First-principles data

Calculations on SrAuH$_{3}$ (R3m, No. 160) (on the lattice of BaAuH3) with HSE06 yield a theoretical VBM–CBM gap of 1.98 eV.
With HISS, we obtain for BaPbWO6 (P312) (at 6 GPa) a theoretical VBM–CBM gap of 3.34 eV.
With r²SCAN0, we obtain for AuIn$_{3}$Sb$_{2}$Te$_{2}$ (P-4m2, No. 115) a theoretical VBM–CBM gap of 0.82 eV.
With HSE06, we obtain for gamma-cesium lead triiodide (Pnma, No. 62) (-0.5% biaxial strain in the (001) plane) a theoretical VBM–CBM gap of 3.26 eV.
With HSE06, we obtain for SrZnNiSi$_{2}$N (F222, No. 22) a theoretical VBM–CBM gap of 0.00 eV.
With HSE06, we obtain for HfNb$_{3}$PdIn (P1, No. 1) a theoretical VBM–CBM gap of 0.00 eV.
Calculations on SrH$_{2}$PbO$_{2}$BrCl (Cm, No. 8) (+3% uniaxial strain along [100], other dimensions held) with r2SCAN yield a theoretical VBM–CBM gap of 3.72 eV.
Calculations on In$_{2}$LuAlSe$_{6}$ (R3, No. 146) with HSE06 yield a theoretical VBM–CBM gap of 1.47 eV.
With HISS, we obtain for CSi$_{3}$ (P3m1, No. 156) a theoretical VBM–CBM gap of 0.00 eV.
Calculations on InGa3P3As (R3m) (-0.5% biaxial strain in the (0001) plane) with vdW-DF-cx yield a theoretical VBM–CBM gap of 0.39 eV.
Calculations on rhombohedral aluminium carbide (+2% biaxial strain in the (10-10) plane) with HSE06 yield a theoretical VBM–CBM gap of 1.92 eV. Measurements on unstrained Al4C3 (R-3m) find a band gap of 2.0 eV (approximate value).
Calculations on RbGaGeBrCl$_{5}$ (P1, No. 1) with HSE06 yield a theoretical VBM–CBM gap of 3.81 eV.
With LDA, we obtain for YScSeS (Pm, No. 6) a theoretical VBM–CBM gap of 0.00 eV.
With PBEsol+DMFT, we obtain for D022-Mn3Ga (I4/mmm) (+1% uniaxial strain along [001]) a theoretical VBM–CBM gap of 0.00 eV. Experiment gives unstrained Mn3Ga (tetragonal DO22, I4/mmm) a band gap of 0 eV (a metal, no gap).
With DD-r²SCANH+SOC, we obtain for BaYCuSe$_{3}$ (Cmcm, No. 63) a theoretical VBM–CBM gap of 2.04 eV.
Calculations on AlBAs$_{2}$ (P-4m2, No. 115) (-1% biaxial strain in the (100) plane) with HSE12s yield a theoretical VBM–CBM gap of 1.11 eV.